DFT results

When orthorhombic SiP is calculated with vdW-DF-cx, the formation energy from the elements is -0.15 eV/atom. Experimentally, it has a formation enthalpy of -62 kJ/mol (298 K, relative to white phosphorus).